Relaxed structures from a DFT study of interstitial O at the As core of the 30° Shockley partial in GaAs (F-43m)

They can include metastable forms and reference structures, such as a clean host or a free molecule. Learned potentials proposed many of the starting structures, and made any amorphous part.

The defect in the dipole's cell (As288Ga288O, charge +2), relaxed in r2SCAN:
577
Lattice="21.4436 -19.6645 0.9696 20.3312 19.6645 -0.8532 0 0 16.0337" pbc="T T T"
As 12.489 9.412 -0.368
Ga 28.723 10.225 -0.286
As 17.194 6.134 -0.187
As 24.151 6.124 -0.154
Ga 19.513 6.942 -0.155
Ga 26.458 6.937 -0.206
As 19.486 9.397 -0.17
As 26.426 9.39 -0.213
Ga 14.825 10.215 -0.24
Ga 21.802 10.208 -0.165
As 14.853 12.677 -0.211
Ga 24.113 13.478 -0.158
As 21.916 2.853 -0.068
Ga 17.262 3.682 -0.117
Ga 24.222 3.671 -0.095
As 21.803 12.664 -0.131
Ga 17.183 13.487 -0.141
As 17.251 15.945 -0.053
As 24.134 15.934 -0.085
Ga 19.581 16.778 -0.031
As 19.726 -0.415 0.078
Ga 15.206 0.414 0.073
Ga 22.029 0.399 0.053
As 17.563 -3.685 0.227
Ga 19.869 -2.868 0.188
Ga 26.865 -2.858 0.241
As 12.958 -0.442 0.196
Ga 12.987 -2.904 0.313
As 31.642 -3.587 0.394
Ga 10.729 -6.299 0.478
Ga 31.622 -6.069 0.492
As 10.757 -3.888 0.49
As 8.392 -7.005 0.595
Ga 6.096 -2.898 0.711
As 6.128 -0.426 0.841
Ga 33.996 -2.812 0.857
Ga 3.892 0.444 0.947
As 41.225 -0.422 1.093
Ga 38.935 0.411 1.161
As 4.162 2.892 1.159
Ga 6.493 3.713 1.186
As 34.164 -0.371 1.286
As 6.618 6.164 1.336
Ga 34.489 3.745 1.505
As 34.528 6.186 1.542
Ga 8.966 6.952 1.531
As 11.414 2.84 1.567
Ga 11.324 10.254 1.612
As 32.192 2.989 1.679
As 13.686 6.143 1.708
Ga 29.909 6.996 1.674
As 29.892 9.435 1.695
As 9.568 -0.607 1.778
Ga 13.725 3.691 1.773
As 27.622 6.134 1.791
Ga 16.016 6.949 1.8
Ga 22.991 6.937 1.85
As 15.998 9.406 1.779
As 22.96 9.392 1.836
Ga 18.323 10.214 1.831
Ga 25.27 10.203 1.8
As 25.262 12.656 1.828
As 18.435 2.858 1.912
As 25.384 2.856 1.914
Ga 20.746 3.672 1.922
Ga 27.683 3.678 1.853
As 20.678 6.126 1.858
As 18.338 12.673 1.866
Ga 20.658 13.489 1.883
Ga 23.027 16.778 1.949
As 30.045 -0.412 1.956
Ga 25.523 0.403 2.014
As 20.711 15.947 1.969
As 16.275 -0.413 2.132
As 23.221 -0.418 2.055
Ga 11.728 0.448 2.119
Ga 18.574 0.408 2.081
As 18.726 -16.79 2.207
Ga 21.036 -15.955 2.165
As 21.105 -13.501 2.249
As 21.046 -3.683 2.199
Ga 16.409 -2.867 2.231
Ga 23.359 -2.87 2.197
Ga 16.499 -12.671 2.314
Ga 23.424 -12.68 2.251
As 16.505 -10.221 2.342
As 23.45 -10.224 2.287
Ga 18.814 -9.406 2.294
Ga 25.774 -9.408 2.326
As 18.793 -6.952 2.282
As 25.768 -6.952 2.306
Ga 21.105 -6.138 2.262
As 14.114 -3.698 2.33
As 28.054 -3.679 2.287
Ga 30.374 -2.825 2.323
Ga 14.156 -6.154 2.366
Ga 28.094 -6.135 2.378
Ga 9.554 -2.998 2.419
Ga 32.17 0.65 2.385
As 30.44 -10.243 2.469
Ga 11.877 -9.44 2.472
As 11.862 -6.997 2.503
As 32.791 -6.934 2.532
Ga 7.234 -6.197 2.612
As 7.249 -3.751 2.663
Ga 7.472 0.431 2.722
Ga 35.131 -6.153 2.751
As 35.189 -3.693 2.841
Ga 37.543 -2.893 2.928
As 2.837 -0.42 2.967
Ga 0.552 0.422 3.031
As 37.79 -0.438 3.146
As 7.67 2.86 3.14
Ga 35.504 0.364 3.254
Ga 10.001 3.649 3.34
As 35.616 2.852 3.463
As 10.144 6.097 3.566
Ga 33.38 6.988 3.565
As 12.49 9.404 3.644
Ga 31.086 3.845 3.692
As 31.051 6.259 3.682
Ga 12.486 6.929 3.685
Ga 28.736 10.225 3.718
As 14.92 2.851 3.824
As 28.844 2.858 3.845
As 17.187 6.128 3.821
Ga 26.464 6.948 3.799
As 19.488 9.397 3.837
As 26.431 9.4 3.794
Ga 14.821 10.218 3.771
Ga 21.805 10.211 3.843
As 14.844 12.683 3.801
Ga 24.131 13.491 3.849
As 21.918 2.855 3.936
Ga 17.248 3.672 3.89
Ga 24.221 3.671 3.911
As 24.158 6.126 3.852
Ga 19.509 6.939 3.854
As 21.817 12.671 3.876
Ga 17.175 13.487 3.872
As 24.187 15.952 3.922
Ga 22.062 0.403 4.049
Ga 28.917 0.377 3.982
As 17.234 15.946 3.968
Ga 19.561 16.775 3.984
As 19.767 -0.416 4.074
As 26.63 -0.422 4.061
Ga 15.046 0.406 4.106
As 22.177 -16.781 4.166
Ga 17.575 -15.964 4.226
Ga 24.504 -15.948 4.168
As 17.579 -3.69 4.23
As 24.533 -3.688 4.224
Ga 19.881 -2.87 4.194
As 12.717 -0.414 4.238
As 17.641 -13.506 4.303
As 24.58 -13.493 4.258
Ga 19.95 -12.682 4.262
Ga 26.91 -12.676 4.31
As 19.968 -10.225 4.295
As 26.948 -10.216 4.343
Ga 22.284 -9.409 4.289
As 22.268 -6.953 4.275
Ga 17.633 -6.143 4.288
Ga 24.589 -6.143 4.296
Ga 12.933 -2.868 4.319
Ga 26.852 -2.867 4.256
As 13.051 -10.242 4.443
Ga 15.351 -9.415 4.357
As 15.33 -6.967 4.35
As 29.298 -6.932 4.407
As 31.66 -3.586 4.4
Ga 29.283 -9.406 4.455
Ga 10.672 -6.139 4.494
Ga 31.628 -6.07 4.499
As 10.634 -3.659 4.511
As 8.383 -6.991 4.602
Ga 6.178 -2.895 4.716
O 10.554 2.504 4.669
As 6.43 -0.429 4.809
Ga 34.037 -2.85 4.851
Ga 4.101 0.42 4.93
Ga 32.254 0.646 4.869
As 41.154 -0.424 5.123
Ga 38.864 0.415 5.203
As 4.246 2.878 5.186
Ga 6.593 3.69 5.214
As 34.379 -0.437 5.282
As 6.636 6.147 5.347
Ga 34.509 3.751 5.483
As 34.536 6.19 5.55
Ga 8.974 6.928 5.545
As 32.228 2.97 5.643
Ga 11.325 10.253 5.622
As 13.68 6.122 5.726
Ga 29.903 7.004 5.712
As 29.889 9.44 5.714
Ga 13.819 3.668 5.833
Ga 27.673 3.682 5.831
As 27.617 6.138 5.798
Ga 16.01 6.943 5.809
As 15.997 9.401 5.785
As 22.958 9.389 5.844
Ga 18.323 10.21 5.838
Ga 25.267 10.197 5.809
As 25.256 12.648 5.843
As 18.434 2.858 5.917
As 25.377 2.855 5.922
Ga 20.746 3.671 5.928
As 20.679 6.125 5.865
Ga 22.991 6.935 5.855
As 18.342 12.669 5.87
Ga 20.661 13.488 5.886
Ga 23.036 16.783 5.941
As 30.244 -0.356 5.952
As 20.72 15.946 5.965
As 16.303 -0.424 6.075
As 23.194 -0.421 6.08
Ga 18.594 0.408 6.052
Ga 25.486 0.401 6.051
As 11.574 2.643 6.099
As 18.713 -16.787 6.22
Ga 21.027 -15.952 6.178
As 21.042 -3.685 6.212
Ga 16.41 -2.878 6.224
Ga 23.354 -2.872 6.209
As 21.101 -13.498 6.26
Ga 16.504 -12.667 6.32
Ga 23.421 -12.673 6.263
As 23.451 -10.217 6.296
Ga 18.814 -9.405 6.305
Ga 25.777 -9.403 6.338
As 18.79 -6.952 6.296
As 25.776 -6.944 6.314
Ga 21.102 -6.139 6.274
As 14.118 -3.714 6.3
As 28.076 -3.659 6.291
Ga 30.403 -2.789 6.321
As 16.506 -10.219 6.354
Ga 11.877 -9.446 6.446
As 11.864 -7.005 6.444
Ga 14.162 -6.167 6.354
Ga 28.105 -6.121 6.384
Ga 11.739 0.247 6.437
As 30.449 -10.26 6.485
As 32.788 -6.935 6.543
Ga 7.227 -6.215 6.631
Ga 9.526 -3.014 6.641
As 7.226 -3.775 6.712
Ga 35.126 -6.152 6.772
As 35.174 -3.691 6.877
Ga 37.522 -2.881 6.949
As 2.875 -0.414 6.904
Ga 7.385 0.442 6.933
Ga 0.585 0.424 6.986
As 37.705 -0.42 7.202
As 7.768 2.864 7.245
As 9.54 -0.63 7.285
Ga 35.407 0.439 7.342
As 35.597 2.898 7.483
As 10.151 6.093 7.601
Ga 33.372 6.992 7.571
Ga 10.121 3.625 7.748
Ga 31.087 3.727 7.678
As 31.07 6.178 7.681
Ga 12.491 6.931 7.706
As 12.493 9.406 7.653
Ga 28.721 10.22 7.73
As 28.815 2.882 7.843
As 17.195 6.132 7.831
Ga 26.456 6.935 7.811
As 19.487 9.397 7.847
As 26.424 9.386 7.804
Ga 14.826 10.214 7.779
As 14.853 12.676 7.806
Ga 29.002 0.438 7.915
As 14.98 2.843 7.885
As 21.913 2.853 7.946
Ga 17.285 3.68 7.918
Ga 24.219 3.67 7.92
As 24.15 6.123 7.862
Ga 19.514 6.942 7.862
Ga 21.803 10.208 7.852
As 21.805 12.665 7.886
Ga 17.184 13.486 7.875
Ga 24.115 13.48 7.859
As 24.141 15.936 7.933
As 26.701 -0.409 8.037
As 17.252 15.945 7.964
Ga 19.581 16.778 7.985
As 19.727 -0.415 8.091
Ga 15.244 0.399 8.104
Ga 22.029 0.399 8.068
As 22.19 -16.781 8.163
Ga 17.574 -15.958 8.241
Ga 24.519 -15.951 8.164
As 17.563 -3.687 8.241
As 24.543 -3.681 8.229
Ga 19.868 -2.868 8.203
As 17.639 -13.502 8.314
As 24.585 -13.496 8.26
Ga 19.949 -12.68 8.272
Ga 26.918 -12.689 8.321
As 19.97 -10.224 8.304
Ga 22.286 -9.406 8.298
As 22.273 -6.95 8.282
Ga 17.621 -6.142 8.299
Ga 24.594 -6.137 8.302
Ga 26.864 -2.858 8.256
As 13.038 -0.554 8.293
As 26.949 -10.225 8.35
Ga 15.339 -9.415 8.366
As 15.314 -6.963 8.362
As 29.293 -6.935 8.416
As 31.642 -3.589 8.411
Ga 13.013 -2.994 8.36
As 13.029 -10.223 8.452
Ga 29.282 -9.408 8.461
Ga 10.729 -6.317 8.497
Ga 31.622 -6.071 8.509
As 10.757 -3.911 8.511
As 8.389 -7.012 8.612
Ga 6.106 -2.896 8.731
Ga 33.995 -2.813 8.873
As 6.155 -0.421 8.858
Ga 3.914 0.447 8.969
As 41.225 -0.422 9.108
Ga 38.934 0.412 9.176
As 4.222 2.889 9.201
Ga 6.586 3.692 9.247
As 34.161 -0.371 9.302
As 6.634 6.15 9.369
Ga 34.486 3.746 9.52
As 34.526 6.187 9.558
Ga 8.976 6.942 9.567
Ga 11.326 10.254 9.63
As 32.19 2.989 9.695
As 13.69 6.129 9.737
Ga 29.908 6.993 9.691
As 29.89 9.431 9.712
As 9.583 -0.637 9.806
As 11.447 2.795 9.752
Ga 13.758 3.675 9.835
As 27.621 6.132 9.807
Ga 16.017 6.945 9.82
As 15.999 9.402 9.797
Ga 18.323 10.213 9.848
Ga 25.269 10.201 9.817
As 25.261 12.653 9.846
As 18.45 2.855 9.942
As 25.383 2.856 9.929
Ga 20.757 3.672 9.944
Ga 27.682 3.677 9.869
As 20.679 6.126 9.876
Ga 22.991 6.937 9.867
As 22.959 9.391 9.853
As 18.338 12.672 9.883
Ga 20.657 13.488 9.899
As 30.044 -0.412 9.972
Ga 25.523 0.402 10.03
As 20.711 15.946 9.984
Ga 23.027 16.777 9.963
As 23.221 -0.418 10.071
Ga 11.765 0.374 10.148
Ga 18.594 0.405 10.106
As 18.727 -16.789 10.222
Ga 21.037 -15.954 10.18
As 21.045 -3.683 10.215
Ga 23.359 -2.869 10.213
As 16.302 -0.422 10.163
As 21.105 -13.5 10.265
Ga 16.497 -12.669 10.33
Ga 23.425 -12.679 10.269
As 23.449 -10.223 10.303
Ga 18.812 -9.405 10.31
Ga 25.774 -9.409 10.343
As 18.791 -6.952 10.299
As 25.767 -6.952 10.322
Ga 21.103 -6.137 10.278
As 28.052 -3.678 10.302
Ga 16.42 -2.878 10.254
Ga 30.373 -2.824 10.338
As 16.503 -10.22 10.359
Ga 14.167 -6.189 10.395
Ga 28.093 -6.133 10.392
As 14.139 -3.744 10.373
Ga 9.559 -3.024 10.443
Ga 32.168 0.65 10.401
As 30.446 -10.249 10.496
Ga 11.876 -9.448 10.491
As 11.863 -7.007 10.523
As 32.792 -6.934 10.549
Ga 7.232 -6.203 10.63
As 7.248 -3.759 10.684
Ga 35.132 -6.153 10.768
Ga 7.491 0.416 10.759
As 35.189 -3.693 10.857
Ga 37.542 -2.893 10.943
As 2.837 -0.421 10.977
Ga 0.552 0.423 11.043
As 37.787 -0.438 11.16
As 7.793 2.834 11.247
Ga 35.502 0.364 11.269
As 35.612 2.853 11.478
Ga 10.167 3.588 11.64
As 10.158 6.075 11.601
Ga 33.379 6.986 11.583
Ga 31.086 3.844 11.709
As 31.051 6.258 11.7
Ga 12.487 6.931 11.712
As 12.491 9.406 11.661
Ga 28.736 10.222 11.736
As 17.189 6.126 11.841
Ga 26.465 6.948 11.817
As 26.431 9.399 11.811
Ga 14.822 10.218 11.788
As 14.844 12.683 11.817
As 14.938 2.849 11.875
As 28.843 2.858 11.862
Ga 17.261 3.671 11.919
Ga 24.226 3.672 11.93
As 24.159 6.126 11.869
Ga 19.51 6.939 11.872
As 19.487 9.396 11.855
Ga 21.805 10.21 11.861
As 21.815 12.669 11.893
Ga 17.174 13.487 11.888
Ga 24.128 13.488 11.866
As 24.18 15.948 11.938
Ga 28.916 0.377 11.998
As 21.925 2.854 11.957
As 17.232 15.945 11.984
Ga 19.559 16.774 11.998
As 19.777 -0.419 12.099
As 26.629 -0.421 12.077
Ga 15.063 0.403 12.126
Ga 22.07 0.403 12.07
As 22.181 -16.78 12.178
Ga 17.57 -15.963 12.238
Ga 24.51 -15.947 12.179
As 24.532 -3.687 12.24
Ga 19.887 -2.872 12.215
As 17.638 -13.505 12.318
As 24.581 -13.492 12.274
Ga 19.947 -12.68 12.276
Ga 26.913 -12.677 12.332
As 19.966 -10.224 12.311
Ga 22.282 -9.406 12.303
As 22.267 -6.951 12.29
Ga 17.636 -6.147 12.309
Ga 24.588 -6.14 12.311
As 17.586 -3.693 12.254
Ga 12.945 -2.896 12.344
Ga 26.852 -2.866 12.272
As 12.741 -0.446 12.261
As 26.948 -10.216 12.359
Ga 15.354 -9.423 12.381
As 15.336 -6.978 12.382
As 29.296 -6.926 12.422
As 31.659 -3.584 12.415
As 13.051 -10.244 12.463
Ga 29.28 -9.398 12.47
Ga 10.673 -6.147 12.514
Ga 31.628 -6.067 12.514
As 10.639 -3.669 12.534
As 8.383 -6.994 12.62
Ga 6.169 -2.9 12.734
As 6.411 -0.436 12.826
Ga 34.037 -2.849 12.868
Ga 4.088 0.422 12.943
Ga 32.253 0.646 12.885
As 41.15 -0.424 13.134
Ga 38.862 0.415 13.216
As 4.238 2.879 13.198
Ga 6.586 3.686 13.241
As 34.379 -0.436 13.298
As 6.639 6.148 13.363
Ga 34.509 3.75 13.5
As 34.536 6.189 13.568
Ga 8.977 6.944 13.557
Ga 11.324 10.259 13.635
As 11.385 2.778 13.706
As 32.228 2.97 13.66
As 13.673 6.114 13.745
Ga 29.904 7.004 13.73
As 29.89 9.441 13.732
Ga 13.72 3.651 13.833
Ga 27.676 3.683 13.849
As 27.618 6.138 13.816
Ga 16.005 6.935 13.827
As 15.994 9.395 13.802
Ga 25.268 10.198 13.826
As 18.445 2.857 13.939
As 25.38 2.856 13.941
Ga 20.754 3.672 13.948
As 20.681 6.125 13.883
Ga 22.993 6.936 13.872
As 22.959 9.389 13.861
Ga 18.32 10.207 13.855
As 25.256 12.649 13.86
As 18.339 12.666 13.887
Ga 20.659 13.486 13.903
As 30.243 -0.355 13.968
As 20.714 15.944 13.981
Ga 23.029 16.781 13.955
As 16.304 -0.422 14.101
As 23.198 -0.421 14.101
Ga 18.596 0.407 14.072
Ga 25.489 0.402 14.07
As 18.706 -16.787 14.231
Ga 21.017 -15.95 14.184
As 21.045 -3.686 14.233
Ga 16.414 -2.876 14.243
Ga 23.357 -2.872 14.228
As 21.098 -13.496 14.273
Ga 16.505 -12.67 14.339
Ga 23.417 -12.668 14.275
As 23.448 -10.213 14.309
Ga 18.815 -9.406 14.324
Ga 25.774 -9.396 14.349
As 18.792 -6.953 14.316
As 25.775 -6.939 14.328
Ga 21.104 -6.14 14.293
As 14.121 -3.709 14.33
As 28.076 -3.655 14.307
Ga 30.403 -2.787 14.337
Ga 11.629 0.386 14.326
As 16.508 -10.222 14.377
Ga 14.163 -6.163 14.38
Ga 28.104 -6.116 14.399
As 30.445 -10.248 14.496
Ga 11.878 -9.445 14.466
As 11.866 -7.004 14.465
As 32.788 -6.931 14.559
Ga 7.228 -6.212 14.648
As 7.225 -3.771 14.729
Ga 9.524 -3.001 14.655
Ga 35.127 -6.15 14.788
As 35.174 -3.69 14.894
As 2.862 -0.416 14.915
Ga 37.523 -2.88 14.965
Ga 0.575 0.423 14.998
Ga 7.346 0.444 14.953
As 37.707 -0.419 15.218
As 9.511 -0.605 15.286
As 7.736 2.868 15.267
Ga 35.408 0.439 15.358
As 35.598 2.897 15.5
Ga 10.132 3.621 15.58
As 10.142 6.098 15.599
Ga 33.373 6.993 15.589
Ga 31.089 3.727 15.696
As 31.071 6.179 15.699
Ga 12.478 6.94 15.712
Ga 29.004 0.438 15.934
As 14.951 2.853 15.868
As 28.817 2.883 15.861
As 26.703 -0.409 16.055
As 22.168 -16.78 16.169
Ga 24.486 -15.944 16.161
As 24.545 -3.681 16.248
Ga 17.574 -15.96 16.258
As 17.64 -13.504 16.332
As 24.579 -13.491 16.27
Ga 19.95 -12.681 16.289
Ga 26.911 -12.675 16.325
As 19.972 -10.225 16.322
Ga 22.287 -9.406 16.315
As 22.275 -6.951 16.301
Ga 17.622 -6.14 16.317
Ga 24.596 -6.137 16.32
As 26.945 -10.214 16.36
Ga 15.339 -9.412 16.386
As 15.314 -6.959 16.385
As 29.292 -6.928 16.43
As 13.03 -10.223 16.471
Ga 29.278 -9.399 16.472
